Simulation summary

monoclinic V8Ag7GdF48 [C2/m, monoclinic] by r²SCAN (remark: the magnetic order is undecided) → maximum on-site magnetic moment 6.85 μB, net magnetization 0.11 T, energy of the lowest non-ferromagnetic order relative to the ferromagnetic state 1 meV per magnetic atom
tetragonal Al2Ag6Ti [I4/mmm, tetragonal] by r²SCAN → average volume per atom 16.7 Å³/atom
anti-K2NiF4-type Ba4Sb2O by r²SCAN → bulk modulus B0 38 GPa
tetragonal Tc2AcGe2 [I4/mmm, tetragonal] by r²SCAN → shear modulus G 33 GPa, E 89 GPa
Pb2InTe2Br [Cmcm], (010) surface by r²SCAN+rVV10 → γ_surf 0.22 J/m²
monoclinic tungsten pentoxide (W2O5) [C2/c, monoclinic], (111)-oriented surface by r²SCAN → vacuum work function 4.09 eV
triclinic MoCd8Hg2LiS12 [P1, triclinic] by HSE → calculated bandgap energy 0.79 eV
Th4Co2Si5 [Cmmm] by r²SCAN → average volume per atom 21.1 Å³/atom
ZrFe2Si2 [I4/mmm], (001) surface by r²SCAN → vacuum work function 3.52 eV
InP3 [R-3m], (0001) surface by RPBE → RPBE ΔE_ads(*C) 4.01 eV
cubic Ti4Ge3 [I-43d, cubic], (100)-oriented surface by r²SCAN → γ_surf 1.86 J/m²
takedaite (calcium orthoborate) by r²SCAN → calculated bandgap energy 5.67 eV
2H-molybdenum ditelluride [P6_3/mmc, hexagonal] by r²SCAN+rVV10 → ρ_calc 7.57 g/cm³, energy relative to competing phases -79 meV atom⁻¹, E_coh per atom 3.98 eV per atom [lab value: density 7.7 g/cm³ (hexagonal, 298 K), cohesive energy 4.05 eV per atom (heats of formation)]
BiGeBO5 [P31], (10-11) surface by r²SCAN → γ_surf 0.65 J/m²
Li2MnSnO4 [P4122] by r²SCAN+U → ρ_calc 5.02 g/cm³, energy relative to competing phases 28 meV atom⁻¹
monoclinic Ga2InSb3 [Cc, monoclinic] by r²SCAN+rVV10 → ρ_calc 5.65 g/cm³, energy relative to competing phases 7 meV atom⁻¹, E_coh per atom 3.05 eV per atom
Zn13CrO14 [P1] by GGA-PBEsol → average volume per atom 11.8 Å³/atom
K3Gd3O5NH [Cmc21] by r²SCAN → average volume per atom 15.7 Å³/atom
rhombohedral Co15Zn8LuS32 [R3m, rhombohedral] by r²SCAN → average volume per atom 16.1 Å³/atom
orthorhombic NiCaSi2 [Cmcm, orthorhombic], (131)-oriented surface, non-spin-polarized by r²SCAN → γ_surf 1.20 J/m²
triclinic CaCs7Te5F23 [P-1, triclinic] by r²SCANh → E_f -2.57 eV per atom
triclinic MoSeCl [P-1, triclinic] by r²SCAN+rVV10 → shear modulus G 19 GPa, E 51 GPa
hexagonal FeMn5Ge3 [P6_3/mcm, hexagonal] by r²SCAN → shear modulus G 46 GPa, E 119 GPa
trigonal ReV2 [P-3m1, trigonal] by r²SCAN → average volume per atom 13.6 Å³/atom